Simulation summary

Task: estimate the r²SCAN result for the (111) surface plane of CoFe$_{2}$ (space group P4/mmm, tetragonal).
Answer: specific surface energy 2.86 J/m^2

Q: What does r²SCAN+rVV10 give for In$_{2}$MgLi$_{4}$GeTe$_{2}$S$_{6}$ (space group P2, monoclinic)?
A: The crystal density is 3.54 g/cm^3, the signed distance to the hull of all other phases (positive above) is 52 meV/atom and the cohesive energy is 3.59 eV/atom.